First-principles data

Compound	System	Functional	Remark	Result
adlayer of dmap on Ni-terminated δ-Ni2Si(100) (axes b < a < c)	1.05 nm² cell, dmap: 1-dimethylamino-2-propoxide	rev-vdW-DF2	-	work function for an areal density of 3.8 adsorbates per nm² 3.43 eV; average net Bader charge on each adsorbate at 3.8 nm^-2 -0.70 e
an isolated pair of neutral Rh and Au atoms	lowest electronic state found, relative to the separate atoms	scalar-relativistic r2SCAN	not checked against measurements	interaction potential at an internuclear distance of 0.4 Å 7984.4 eV; interaction potential at an internuclear distance of 0.45 Å 5546.7 eV; interaction potential at an internuclear distance of 0.5 Å 3959.5 eV; interaction potential at an internuclear distance of 0.6 Å 2170.4 eV; interaction potential at an internuclear distance of 0.7 Å 1250.0 eV; interaction potential at an internuclear distance of 0.8 Å 730.2 eV
vapor-phase conversion of Al(C2H5)3 and OH into Al(C2H4)(C2H5)2 and H2O by an abstraction mechanism	-	transition-state theory with Eckart tunneling on PW6B95-D3(BJ)//ωB97X-D3(BJ)	in ωB97M-V at 300 °C it's limited by collisions, so only an upper bound; overstated, as the saddle lies below the reactants; the pair may be trapped as a complex	log10 of the high-pressure-limit rate constant (cm³ molecule⁻¹ s⁻¹) at 100 °C -9.2; log10 of the high-pressure-limit rate constant (cm³ molecule⁻¹ s⁻¹) at 200 °C -9.2; log10 of the high-pressure-limit rate constant (cm³ molecule⁻¹ s⁻¹) at 300 °C -9.1; log10 of the high-pressure-limit rate constant (cm³ molecule⁻¹ s⁻¹) at 400 °C -9.1
V_Ru at the Al-terminated (001) surface of Os2Al3-type Ru2Al3	bulk-terminated, minimum-surface-energy termination	RPBE + transition-state theory with r2SCAN vibrations	the same calculation in r2SCAN missed its lab check on pure metals' adatoms; uses lower magnetic states in which it wasn't relaxed	log10 D of the defect itself, not weighted by its concentration, in cm²/s at 300 °C -26.0; log10(δD_s / cm³ s⁻¹) at 100 °C, stoichiometric crystal -65.0; log10(δD_s / cm³ s⁻¹) at 300 °C, stoichiometric crystal -45.2; log10(δD_s / cm³ s⁻¹) at 400 °C, stoichiometric crystal -39.7
wz-ZnO with a cation-site Cd concentration of 25%	single-domain, fully relaxed Zn36Cd12O48 supercell, one special quasi-random structure	DFT-HSE06	the same calculation in r2SCAN+rVV10 missed its lab check	piezoelectric strain coefficient d33 13.7 pm/V; piezoelectric strain coefficient d31 -6.4 pm/V; piezoelectric strain coefficient d15 -12.2 pm/V; piezoelectric strain coefficient d33,f of a laterally clamped film, along c 6.73 pm/V
methylated a-SiO2 (SiOCH model) with 2.8 Si-CH3 and 1.4 OH per nm²	reaction O-H* + Ru(dmbd)(CO)3 → O-Ru(CO)3(dmbd·H)* (Ru(dmbd)(CO)3 = tricarbonyl(2,3-dimethylbutadiene)ruthenium) at a full inhibitor layer of bis(dimethylamino)dimethylsilane (bound by SiMe2(NMe2)2 + H* → SiC4H12N* + C2H7N; 0.7 per nm²), 1.45 nm² supercell	r2SCAN+rVV10	one patch of a glass that a learned potential made; the slab may have a lower form	reacting H···C separation at the transition state 1.42 angstrom; reacting Ru···O separation at the transition state 2.25 angstrom; reacting O···H separation at the transition state 1.24 angstrom; reacting Ru···C separation at the transition state 2.28 angstrom
the gas-phase dissociative ionization e⁻ + BMe2(NMe2) → BMe2 + NMe2⁺ + 2 e⁻	-	PBE0-D3(BJ)//ωB97X-D3(BJ)	not checked against measurements; a ground state's spin is unsure; the ion is taken intact, though it has a lower isomer	0 K thermochemical threshold energy 13.77 eV
H2* → 2 H* on Ir(211)	-	RPBE//rev-vdW-DF2	it probably has a faster way to split; the saddle is mainly another motion than the bond's breaking	activation barrier relative to the adsorbed reactant 0.23 eV; transition-state level on the energy profile, with the gas-phase reactant as zero 0.24 eV